First-principles data

Crystal & System & Functional & Remark & Surface excess stress parallel to the cell edge of length 5.09 Å (positive values indicate tension) [N/m] & Surface stress τ transverse to the 5.09 Å unit-cell edge (τ > 0 tensile) [N/m] & Magnitude of the shear component of the surface stress along the 5.09 Å axis [N/m] \\
\hline
slab model of the monoclinic HfO2 (001) surface (P21/c, free-standing, 4 cation layers) & H2O adsorbed on both faces, 2 per 26 Å² on each & r²SCAN+rVV10 & not checked against measurements & 0.16 & 1.43 & 0.61 \\